DFT-PBEsol run on orthorhombic Ti4CN3 (Pmmm), ε_biax = +3% in the (001) plane finished: electronic density of states near the Fermi level (within about 0.2 eV) = 0.388 states/eV per atom, strain energy Es = 29.47 meV per atom, average in-plane stress (tensile positive) = 16.43 GPa
DFT-PBE run on FeCo2Mn (Pmmm) finished: electronic density of states near the Fermi level (within about 0.2 eV) = 1.255 states/eV per atom, average band velocity magnitude at EF = 2.643 10⁵ m/s, DOS spin polarization near EF = 30.78 %, maximum local spin moment = 1.865 Bohr magnetons
optB88-vdW run on orthorhombic AuInClBr (Amm2) (remark: doubtful) finished: electronic density of states near the Fermi level (within about 0.2 eV) = 0.046 states/eV per atom
DFT-PBEsol run on orthorhombic LaFe2AsN (Cmcm), ε_biax = -1% in the (100) plane finished: electronic density of states near the Fermi level (within about 0.2 eV) = 0.593 states/eV per atom, strain energy Es = 2.651 meV per atom, average in-plane stress (tensile positive) = -3.120 GPa
DFT (LDA) run on layered perovskite Sr2MoO4 finished: electronic density of states near the Fermi level (within about 0.2 eV) = 0.351 states/eV per atom
PBE+D3 run on trigonal InGa2N2Sb (P3m1) finished: electronic density of states near the Fermi level (within about 0.2 eV) = 0.232 states/eV per atom
DFT-PBEsol run on InBSb2 (R3m), at 3 GPa finished: electronic density of states near the Fermi level (within about 0.2 eV) = 0.283 states/eV per atom, average band velocity magnitude at EF = 5.296 10⁵ m/s
optB86b-vdW run on tetragonal TiRu2Cu (P4/mmm), same cell size and shape as TiRu2Al finished: electronic density of states near the Fermi level (within about 0.2 eV) = 1.234 states/eV per atom, average band velocity magnitude at EF = 3.154 10⁵ m/s
DFT-PBE run on Cu3Au-type PdCu3, starting from the Pm-3m structure finished: electronic density of states near the Fermi level (within about 0.2 eV) = 0.369 states/eV per atom, ΔE relative to P4/mmm (form 1) = 3.14 meV per atom
DFT-PBE run on MnFePd3Ni3 (P-4m2), +1% uniaxial strain along [110] finished: electronic density of states near the Fermi level (within about 0.2 eV) = 0.688 states/eV per atom, DOS spin polarization near EF = -55.09 %, maximum local spin moment = 3.606 Bohr magnetons, strain energy Es = 0.894 meV per atom, applied uniaxial stress (σ > 0 for tension) = 2.086 GPa
DFT (LDA) run on orthorhombic ZrTaGe2 (Pmm2) finished: electronic density of states near the Fermi level (within about 0.2 eV) = 0.494 states/eV per atom
DFT-PBEsol run on LiAgB2C2 (P-3m1) finished: electronic density of states near the Fermi level (within about 0.2 eV) = 0.044 states/eV per atom
DFT (r2SCAN) run on cubic CaAu2In (Fm-3m) finished: electronic density of states near the Fermi level (within about 0.2 eV) = 0.351 states/eV per atom, average band velocity magnitude at EF = 10.31 10⁵ m/s
RPBE run on orthorhombic HfTi3Si4 (Pmmm), ε_biax = +4.5% in the (010) plane (remark: doubtful: the k-mesh, or the interpolation on it, may be too coarse) finished: electronic density of states near the Fermi level (within about 0.2 eV) = 0.521 states/eV per atom
DFT (r2SCAN) run on monoclinic Hf2ZrTiSi4 (Pm), ε_biax = +1.6% in the (010) plane finished: electronic density of states near the Fermi level (within about 0.2 eV) = 0.257 states/eV per atom, strain energy Es = 7.534 meV per atom, average in-plane stress (tensile positive) = 4.386 GPa
DFT-PBE run on TiAg (Pm-3m), on the lattice of LuAg finished: electronic density of states near the Fermi level (within about 0.2 eV) = 1.242 states/eV per atom, average band velocity magnitude at EF = 2.671 10⁵ m/s, DOS spin polarization near EF = 24.30 %, isotropic shear modulus μ (Hill approximation) = 9.82 GPa, VRH-averaged elastic modulus E = 25.50 GPa, elastic stiffness c11 = 23.10 GPa
DFT-PBEsol run on cubic TiNbRu2 (Fm-3m), pressurized to 10 GPa (remark: doubtful) finished: electronic density of states near the Fermi level (within about 0.2 eV) = 0.772 states/eV per atom
rev-vdW-DF2 run on PdNiGeSi (Pmn21) finished: electronic density of states near the Fermi level (within about 0.2 eV) = 0.257 states/eV per atom
revTPSS run on Li2PtOsO6 (R-3), -1% biaxial strain in the (0001) plane finished: electronic density of states near the Fermi level (within about 0.2 eV) = 0.420 states/eV per atom
DFT-PBEsol run on beta-Zr (Im-3m) finished: electronic density of states near the Fermi level (within about 0.2 eV) = 1.641 states/eV per atom, average band velocity magnitude at EF = 4.314 10⁵ m/s, elastic stiffness c11 = 90.22 GPa, elastic stiffness c12 = 94.46 GPa, elastic stiffness c44 = 30.21 GPa, isotropic shear modulus μ (Hill approximation) = 10.38 GPa; vs experiment: Zr (hexagonal, P63/mmc): shear modulus 33 GPa
DFT (LDA) run on tetragonal Ta2VC3 (I4/mmm), ε_biax = +1.5% in the (001) plane finished: electronic density of states near the Fermi level (within about 0.2 eV) = 0.437 states/eV per atom, strain energy Es = 12.13 meV per atom, average in-plane stress (tensile positive) = 11.86 GPa
DFT-PBEsol run on C15 LaNi2 (Fd-3m), ε_biax = -4.5% in the (001) plane finished: electronic density of states near the Fermi level (within about 0.2 eV) = 0.587 states/eV per atom, strain energy Es = 30.97 meV per atom, average in-plane stress (tensile positive) = -7.633 GPa
DFT-PBEsol run on tetragonal SrAl2PbO6 (P4/mmm), pressurized to 12 GPa finished: electronic density of states near the Fermi level (within about 0.2 eV) = 0.456 states/eV per atom
DFT-PBE run on Pb2GeSi (C2/m), on the lattice of Sn2GeSi finished: electronic density of states near the Fermi level (within about 0.2 eV) = 0.186 states/eV per atom
r2SCAN+rVV10 run on trigonal ZrSnTe4 (P-3m1) finished: electronic density of states near the Fermi level (within about 0.2 eV) = 0.255 states/eV per atom
r2SCAN+rVV10 run on Ag3In3SnSb (Pm), -2.4% biaxial strain in the (010) plane finished: electronic density of states near the Fermi level (within about 0.2 eV) = 0.341 states/eV per atom
PBE+D2 run on rhombohedral NbMo (R-3m) finished: electronic density of states near the Fermi level (within about 0.2 eV) = 0.850 states/eV per atom, average band velocity magnitude at EF = 5.965 10⁵ m/s, ΔE relative to P2/m = 345.9 meV per atom
WC run on tetragonal RuNiCuAl (P4mm), +2% [001] uniaxial strain finished: electronic density of states near the Fermi level (within about 0.2 eV) = 0.980 states/eV per atom, average band velocity magnitude at EF = 2.631 10⁵ m/s, strain energy Es = 1.413 meV per atom, applied uniaxial stress (σ > 0 for tension) = 1.972 GPa
revTPSS run on CaSrNb2O6 (P4/mmm) (remark: doubtful) finished: electronic density of states near the Fermi level (within about 0.2 eV) = 0.242 states/eV per atom
MS2 run on orthorhombic LaBi2 (Cmmm) finished: electronic density of states near the Fermi level (within about 0.2 eV) = 0.514 states/eV per atom
SCAN run on trigonal SnSi2Ge3 (P3m1), under uniaxial strain of +2.4% in the [1-100] direction, other dimensions fixed finished: electronic density of states near the Fermi level (within about 0.2 eV) = 0.024 states/eV per atom
vdW-DF-C09 run on monoclinic Co2PtNiSi4 (Pm) finished: electronic density of states near the Fermi level (within about 0.2 eV) = 0.315 states/eV per atom